La<sub>3</sub>Ni<sub>2</sub>Ru (P4/mmm, #123)
functional: r2SCAN
CIELAB lightness: 79
color coordinate a*: 0.00
CIELAB yellow-blue coordinate b*: 2
chroma (C*<sub>ab</sub>): 2

Y<sub>2</sub>Zn<sub>16</sub>Ga (R3m, #160)
functional: r2SCAN
CIELAB lightness: 83
color coordinate a*: 0.00
CIELAB yellow-blue coordinate b*: -6
chroma (C*<sub>ab</sub>): 6

ScCuIn (Pmma, #51)
functional: r2SCAN
CIELAB lightness: 79
color coordinate a*: 1
CIELAB yellow-blue coordinate b*: 5
chroma (C*<sub>ab</sub>): 5

Mg<sub>8</sub>Cu<sub>2</sub>In (C2/m, #12)
functional: r2SCAN
CIELAB lightness: 93
color coordinate a*: 0.00
CIELAB yellow-blue coordinate b*: 0.00
chroma (C*<sub>ab</sub>): 0.00

Sr<sub>2</sub>CaZn<sub>4</sub>Ga<sub>3</sub> (P-4m2, #115)
functional: r2SCAN
CIELAB lightness: 81
color coordinate a*: 0.00
CIELAB yellow-blue coordinate b*: -1
chroma (C*<sub>ab</sub>): 1

FeSn<sub>2</sub> (Fm-3m, #225)
functional: r2SCAN
CIELAB lightness: 81
color coordinate a*: -1
CIELAB yellow-blue coordinate b*: -4
chroma (C*<sub>ab</sub>): 4

LuNi<sub>2</sub>SiH (Cmcm, #63)
functional: r2SCAN
CIELAB lightness: 72
color coordinate a*: 0.00
CIELAB yellow-blue coordinate b*: 3
chroma (C*<sub>ab</sub>): 3

Ti (Ibam, #72)
functional: r2SCAN
CIELAB lightness: 82
color coordinate a*: 1
CIELAB yellow-blue coordinate b*: 2
chroma (C*<sub>ab</sub>): 2

Ti4Rh3Ir (P4/mmm)
functional: r2SCAN
CIELAB lightness: 76
color coordinate a*: 2
CIELAB yellow-blue coordinate b*: 0.00
chroma (C*<sub>ab</sub>): 2

Ba<sub>2</sub>Rh<sub>2</sub>Zn<sub>3</sub> (C2/m, #12)
functional: r2SCAN
CIELAB lightness: 78
color coordinate a*: 0.00
CIELAB yellow-blue coordinate b*: 3
chroma (C*<sub>ab</sub>): 3

Mg<sub>5</sub>Pd (Pmma, #51)
functional: r2SCAN
CIELAB lightness: 93
color coordinate a*: 0.00
CIELAB yellow-blue coordinate b*: 2
chroma (C*<sub>ab</sub>): 2

Sc<sub>2</sub>Ni<sub>5</sub>GaB<sub>2</sub> (P4/mbm, #127)
functional: r2SCAN
CIELAB lightness: 73
color coordinate a*: 3
CIELAB yellow-blue coordinate b*: 5
chroma (C*<sub>ab</sub>): 5